{"formula": "dolomite-type MgSn(BO₃)₂", "case": "temperature: 300, grain: 20", "xc": "HSE06", "c-axis κl at T = 300 K obtained by solving the BTE at the HSE06 level [W m⁻¹ K⁻¹]": 10.93}
{"formula": "CuHg₂GaS₄", "sg": "I4̄, No. 82", "xc": "r2SCAN", "magnetic moment per atom [Bohr magnetons per atom]": 0.00}
{"formula": "TiCo₄BeGa₂", "sg": "P4/mmm, No. 123", "xc": "r2SCAN", "magnetic moment per atom [Bohr magnetons per atom]": 0.00}
{"formula": "LiAuGe2Cl6", "sg": "R-3", "xc": "DD-r2SCANH with spin-orbit coupling", "energy by which the lowest direct gap exceeds the band gap with the DD-r2SCANH functional [eV]": 0.10}
{"formula": "Sc₃Te₂Se", "sg": "R3̄m, No. 166", "xc": "r2SCAN", "volumetric mass density [g/cm3]": 5.52, "energy above the convex hull of competing phases [meV atom⁻¹]": 13, "cohesive energy (E_coh) [eV/atom]": 4.70, "electronic density of states at the Fermi level N(EF) [per eV per atom]": 0.81}
{"formula": "NaBa4Ga2B8O18Br3", "sg": "P42nm", "xc": "r2SCAN, for one domain at 0 K", "magnitude of the longitudinal piezoelectric coefficient d33 along c [pC/N]": 2.8}
{"formula": "Tl₆Ti₂O₇", "sg": "C2/m, No. 12", "xc": "r2SCAN+rVV10", "volumetric mass density [g/cm3]": 7.95, "energy above the convex hull of competing phases [meV atom⁻¹]": 14, "cohesive energy (E_coh) [eV/atom]": 4.72}
{"formula": "Sr4BeAl7O3(BO3)8F", "sg": "R3", "xc": "HSE06", "theoretical E_gap [eV]": 6.36}
{"formula": "Cs₃TaNb₂O₆F₆", "sg": "Pc, No. 7", "xc": "an optimally tuned hybrid (PBE-based)", "tuned short-range exact-exchange mixing parameter [%]": 25.1, "second central moment of the Wannier function used in the tuning procedure [Å²]": 1.10}
{"formula": "BeGeN₂", "sg": "P4̄2c, No. 112", "xc": "r2SCAN", "magnetic moment per atom [Bohr magnetons per atom]": 0.00}
{"formula": "MgCdS₂", "sg": "R3m, No. 160", "xc": "r2SCANh", "theoretical lowest direct bandgap [eV]": 3.02, "volumetric mass density [g/cm3]": 3.48, "energy above the convex hull of competing phases [meV atom⁻¹]": 21}
{"formula": "2H-CuAlO2", "sg": "P63/mmc", "xc": "r2SCAN", "mean sound velocity (Debye average) [km s⁻¹]": 4.49, "highest acoustic velocity v_max over all propagation directions [km s⁻¹]": 10.79, "slowest speed of sound in any crystal direction [km s⁻¹]": 2.86, "polycrystalline specific acoustic impedance ρv_L [MRayl]": 39.7, "Cahill–Watson–Pohl κL,min at T = 300 K [W m⁻¹ K⁻¹]": 1.45}